First-principles data

We ran DFT-r2SCAN on BiCuTe2 (P3m1, No. 156) and found that its formation energy is -0.16 eV/atom. Experiment gives BiCuTe2 (phase not stated) a formation enthalpy of -61.3 kJ/mol (298 K, EMF).
When BaCoDy2O5 (Immm, No. 71) is calculated with r2SCAN+U, the formation energy is -3.17 eV/atom.